DFT results

Compound	Symmetry	Functional	Highest Mn on-site moment magnitude within atom-centered spheres [μB]
MnLi8O6	R-3	hybrid DFT (HSE06)	2.72